{"compound": "HfRuRhGe", "space_group": "I-4m2", "method": "DFT (r2SCAN)", "magnitude of the Ru quadrupole coupling constant [MHz]": 36.9, "highest NQR transition frequency for Ru [MHz]": 11.1, "electric field gradient V_zz at Rh [×10²¹ V/m²]": 2.50, "rhodium electric field gradient (EFG) asymmetry parameter": 0.00, "electric field gradient V_zz at Ge [×10²¹ V/m²]": 0.91, "germanium electric field gradient (EFG) asymmetry parameter": 0.00}